formula & symmetry & system & functional & remark & total energy with respect to the P-3m1 configuration with 17% unlike-atom pairs [meV/atom] \\
\hline
trigonal Ga4TeSe3 & P-3m1, no. 164 & P-3m1 ordered phase, 0% dissimilar pairs & r2SCAN+D4 & doubtful: it includes the strain energy of another functional's geometry & -0.144 \\